Computed values

Formula; Space group; Case; Theory; Result
Na3VF8; Cmcm; -; PBE+U; "lattice constant a 7.295 Å; lattice constant b 15.07 Å; lattice constant c 6.681 Å"
Hf4CN3; No. 139; at 12 GPa; BLYP; density of states within about 0.2 eV of the Fermi level 0.247 states/eV per atom